Simulation summary

BEEF-vdW predicts that Ga3Ti2(110) (P4/m) (17.6 Å thick) has a density of states within about 0.2 eV of the Fermi level of 0.707 states/eV per atom.